With mBJ, we obtain for AlBNP (space group P3m1) a hole effective mass (harmonic mean over directions) of 0.433 m_e.